crystal & system & method & remark & log10(kf/s⁻¹) at 200 °C & log10(kf/s⁻¹) at 300 °C & log10(kf/s⁻¹) at 400 °C \\
\hline
the reaction O2* → 2 O* on Ru(0001) precovered with 1.9 acac per nm² & 1.59 nm² cell, acac: acetylacetonate & harmonic transition-state theory on optB88-vdW//rev-vdW-DF2 & the same calculation in rev-vdW-DF2 missed its lab check on clean surfaces' barriers; an adsorbed state may be short-lived; no saddle, as the path falls straight to the products & 11.3 & 11.6 & 11.7 \\
reaction Mo(CH2CHCH2)Cp(CO)* → MoCp(CO)* + CH2CHCH2* on Mo(110) & - & harmonic transition-state theory on optB88-vdW//rev-vdW-DF2 & the same calculation in rev-vdW-DF2 missed its lab check on barriers & 10.5 & 10.9 & 11.3 \\